r²SCAN predicts that an O vacancy with added NH near the interface of orthorhombic HfO2(100) on amorphous SiO2 (0.7 Å into the orthorhombic HfO2 from interface 1) (remark: one site in one model; one charge is only metastable; the passivant doesn't stay bonded at the defect; includes a wider rearrangement of the stack; its depth differs with its charge; the same calculation in HSE06 missed its lab check) has a transition level above valence band of orthorhombic HfO2 (+6/+5) of -0.31 eV.